First-principles data

crystal & symmetry & theory & remark & result \\
\hline
GaAl2Sb3 & Cc & r2SCAN and r2SCAN+rVV10 & signs depend on the cell's orientation & r23 1.50 pm/V; r13 1.49 pm/V; r53 -0.01 pm/V; r31 0.01 pm/V \\
Ga3AsSe3 & Cm & r2SCAN and r2SCAN+rVV10 & signs depend on the cell's orientation & r42 3.43 pm/V; r23 3.29 pm/V; r31 2.25 pm/V; r11 -2.19 pm/V; r53 2.16 pm/V; r21 1.18 pm/V \\
Cu3VTe2Se2 & Cmm2 & r2SCAN & signs depend on the cell's orientation & r51 -1.00 pm/V; r33 0.58 pm/V; r13 -0.30 pm/V; r42 -0.28 pm/V; r23 -0.03 pm/V \\
Ag2CdSiSe3S & Cm & r2SCAN and r2SCAN+rVV10 & signs depend on the cell's orientation & r53 0.87 pm/V; r62 0.53 pm/V; r33 -0.04 pm/V; r21 -0.02 pm/V \\
Rb2Be2Si2O7 & Pnn2 & r2SCAN & signs depend on the cell's orientation & r13 0.94 pm/V; r33 -0.43 pm/V; r51 0.42 pm/V; r23 -0.27 pm/V; r42 -0.23 pm/V \\
BaGeSi3O9 & P-6c2 & r2SCAN & signs depend on the cell's orientation & r22 -1.14 pm/V \\
SrAg2SiSe2S2 & C2 & r2SCAN & signs depend on the cell's orientation & r22 0.74 pm/V; r52 0.40 pm/V \\
ZrP2S6 & Fdd2 & r2SCAN and r2SCAN+rVV10 & signs depend on the cell's orientation & r23 5.81 pm/V; r33 -5.26 pm/V; r42 4.86 pm/V; r13 2.27 pm/V; r51 0.80 pm/V \\
BeZnGe2As4 & I-4 & r2SCAN & signs depend on the cell's orientation & r63 -2.22 pm/V; r41 -2.19 pm/V; r51 0.37 pm/V; r13 0.31 pm/V \\
IrSi3P2 & P1 & r2SCAN & signs depend on the cell's orientation & r52 0.33 pm/V; r62 -0.30 pm/V; r41 0.22 pm/V; r63 0.21 pm/V; r22 -0.19 pm/V; r21 -0.15 pm/V \\
boron nitride (BN) & Fmm2 & r2SCAN and r2SCAN+rVV10 & signs depend on the cell's orientation & r33 -4.20 pm/V; r13 4.13 pm/V; r51 4.11 pm/V; r23 1.27 pm/V; r42 0.74 pm/V \\
YSnF7 & P21 & r2SCAN & signs depend on the cell's orientation & r63 0.06 pm/V; r41 0.02 pm/V \\